Crystal; Case; Method; Result
GeO2 model cluster GeCl2(OH)-OGeH3 at the second intermediate of its germanium–oxygen bond cleavage by HCl in aqueous medium; "3 further explicit waters, etchant at 1 mol/L, its parts already together, associative path; at this point: adduct"; ωB97M-V/SMD//B3LYP-D4; "Wiberg index of the scissile Ge–O bond to the leaving group 0.45; IAO charge on the central Ge atom 1.28 e; intrinsic atomic orbital (IAO) charge of the departing oxygen -0.78 e"
second intermediate in the aqueous cleavage of the Ge-O bond of Ge(OGeH3)(OH)2-OGeH3 (a cluster model of GeO2) by water; "3 further explicit waters, in pure water, associative path; at this point: adduct"; ωB97M-V/SMD//B3LYP-D4; "Wiberg index of the scissile Ge–O bond to the leaving group 0.63; IAO charge on the central Ge atom 1.70 e; intrinsic atomic orbital (IAO) charge of the departing oxygen -0.90 e"
first transition state in the aqueous cleavage of the Ge-O bond of Ge(OH)2F-OGe(OH)3 (a cluster model of GeO2) by acid hydrolysis with H3O⁺; "3 further explicit waters, etchant at 1 mol/L, associative path; at this point: Ge-O forms"; ωB97M-V/SMD//B3LYP-D4; "Wiberg index of the scissile Ge–O bond to the leaving group 0.75; IAO charge on the central Ge atom 1.84 e; intrinsic atomic orbital (IAO) charge of the departing oxygen -0.92 e; Wiberg index for the partially formed Ge-O bond 0.07"
TS1 for Ge-O cleavage of Ge(OH)3-OGe(OH)3 (GeO2 cluster model) by HF + H3O⁺ in aqueous solution; "3 further explicit waters, etchant at 1 mol/L, its parts already together, associative path; at this point: Ge-F forms"; ωB97M-V/SMD//B3LYP-D4; "Wiberg index of the scissile Ge–O bond to the leaving group 0.73; IAO charge on the central Ge atom 1.78 e; intrinsic atomic orbital (IAO) charge of the departing oxygen -0.92 e; Wiberg index for the partially formed Ge-F bond 0.13"
second transition state in the aqueous cleavage of the Ge-O bond of GeH3-OH by HF; "3 further explicit waters, etchant at 1 mol/L, associative path; at this point: 2 H transfers"; ωB97M-V/SMD//B3LYP-D4; "Wiberg index of the scissile Ge–O bond to the leaving group 0.51; IAO charge on the central Ge atom 0.82 e; intrinsic atomic orbital (IAO) charge of the departing oxygen -0.89 e"
intermediate in the aqueous cleavage of the Ge-O bond of Ge(OH)3-OSiH3 (a cluster model of SiGe's oxide) by water (helped by NH3); "3 further explicit waters, etchant at 1 mol/L, associative path; at this point: adduct"; ωB97M-V/SMD//B3LYP-D4; "Wiberg index of the scissile Ge–O bond to the leaving group 0.53; IAO charge on the central Ge atom 1.71 e; intrinsic atomic orbital (IAO) charge of the departing oxygen -0.99 e"
second intermediate in the aqueous cleavage of the Ge-O bond of GeH2(SiH3)-OH (a cluster model of SiGe) by F⁻; "3 further explicit waters, etchant at 1 mol/L, associative path; at this point: adduct"; ωB97M-V/SMD//B3LYP-D4; "Wiberg index of the scissile Ge–O bond to the leaving group 0.25; IAO charge on the central Ge atom 0.69 e; intrinsic atomic orbital (IAO) charge of the departing oxygen -0.79 e; Wiberg bond order of the new Ge–F bond 0.45"
second transition state in the aqueous cleavage of the Ge-O bond of GeH(GeH3)2-OH (a cluster model of germanium) by HF2⁻; "3 further explicit waters, etchant at 1 mol/L, associative path; at this point: 2 H transfers"; ωB97M-V/SMD//B3LYP-D4; "Wiberg index of the scissile Ge–O bond to the leaving group 0.45; IAO charge on the central Ge atom 0.57 e; intrinsic atomic orbital (IAO) charge of the departing oxygen -0.81 e"
second intermediate in the aqueous cleavage of the Ge-O bond of GeCl(OH)2-OGeH3 (a cluster model of GeO2) by water; "3 further explicit waters, in pure water, associative path; at this point: adduct"; ωB97M-V/SMD//B3LYP-D4; "Wiberg index of the scissile Ge–O bond to the leaving group 0.65; IAO charge on the central Ge atom 1.66 e; intrinsic atomic orbital (IAO) charge of the departing oxygen -0.90 e"
second transition state in the aqueous cleavage of the Ge-O bond of Ge(OH)3-OSiH3 (a cluster model of SiGe's oxide) by water (helped by NH3); "3 further explicit waters, etchant at 1 mol/L, associative path; at this point: Ge-O breaks"; ωB97M-V/SMD//B3LYP-D4; "Wiberg index of the scissile Ge–O bond to the leaving group 0.16; IAO charge on the central Ge atom 1.74 e; intrinsic atomic orbital (IAO) charge of the departing oxygen -1.04 e"
aqueous Ge(OH)2F-OGe(OH)3; before any attack on the bond shown by the dash; ωB97M-V/SMD//B3LYP-D4; "Wiberg index of the scissile Ge–O bond to the leaving group 0.77; IAO charge on the central Ge atom 1.86 e; intrinsic atomic orbital (IAO) charge of the departing oxygen -0.94 e; HOMO level -11.719 eV; LUMO eigenvalue (state may have diffuse character) 0.201 eV"
fifth intermediate in the aqueous cleavage of the Ge-O bond of Ge(OH)F2-OGe(OH)3 (a cluster model of GeO2) by OH⁻; "3 further explicit waters, etchant at 1 mol/L, associative path; at this point: adduct"; ωB97M-V/SMD//B3LYP-D4; "Wiberg index of the scissile Ge–O bond to the leaving group 0.27; IAO charge on the central Ge atom 1.76 e; intrinsic atomic orbital (IAO) charge of the departing oxygen -0.81 e"
second intermediate in the aqueous cleavage of the Ge-O bond of Ge(OH)F2-OGe(OH)3 (a cluster model of GeO2) by acid hydrolysis with H3O⁺; "3 further explicit waters, etchant at 1 mol/L, associative path; at this point: adduct"; ωB97M-V/SMD//B3LYP-D4; "Wiberg index of the scissile Ge–O bond to the leaving group 0.62; IAO charge on the central Ge atom 1.79 e; intrinsic atomic orbital (IAO) charge of the departing oxygen -0.95 e"
intermediate in the aqueous cleavage of the Ge-O bond of Ge(OH)3-OGeH3 (a cluster model of GeO2) by acid hydrolysis with H3O⁺; "3 further explicit waters, etchant at 1 mol/L, associative path; at this point: adduct"; ωB97M-V/SMD//B3LYP-D4; "Wiberg index of the scissile Ge–O bond to the leaving group 0.50; IAO charge on the central Ge atom 1.75 e; intrinsic atomic orbital (IAO) charge of the departing oxygen -0.78 e"
third transition state in the aqueous cleavage of the Ge-O bond of Ge(OH)2F-OSiH3 (a cluster model of SiGe's oxide) by H3PO4; "3 further explicit waters, etchant at 1 mol/L, associative path; at this point: Ge-O breaks"; ωB97M-V/SMD//B3LYP-D4; "Wiberg index of the scissile Ge–O bond to the leaving group 0.12; IAO charge on the central Ge atom 1.84 e; intrinsic atomic orbital (IAO) charge of the departing oxygen -0.89 e"
third transition state in the aqueous cleavage of the Ge-O bond of GeF3-OGe(OH)3 (a cluster model of GeO2) by H2O2 (keeping its O-O bond); "3 further explicit waters, etchant at 1 mol/L, associative path; at this point: Ge-O forms"; ωB97M-V/SMD//B3LYP-D4; "Wiberg index of the scissile Ge–O bond to the leaving group 0.68; IAO charge on the central Ge atom 1.84 e; intrinsic atomic orbital (IAO) charge of the departing oxygen -0.93 e; Wiberg index for the partially formed Ge-O bond 0.08"